Computed values

Calculations on TiVNb2O8 (Immm) with AM05 (remark: doubtful: it includes the strain energy of another functional's geometry) yield a mixing enthalpy with respect to Cmm2 VNbO₄ and Cmm2 TiNbO₄ of -4.305 meV/atom.